Formula	Symmetry	Theory	Result
Hf<sub>3</sub>TaCN<sub>3</sub>	P4/mmm	PBEsol	elastic tensor component C<sub>33</sub> 641.1 GPa; elastic tensor component C<sub>44</sub> 135.3 GPa; isotropic Poisson ratio (VRH) 0.240; polycrystalline longitudinal elastic wave velocity v<sub>l</sub> 6.186 km/s; aggregate shear-wave velocity V<sub>S</sub> 3.619 km/s; Debye temperature derived from elastic moduli 532.4 K
Pt<sub>2</sub>CuIn	I4/mmm	LAK	formation energy per atom -0.46 eV atom⁻¹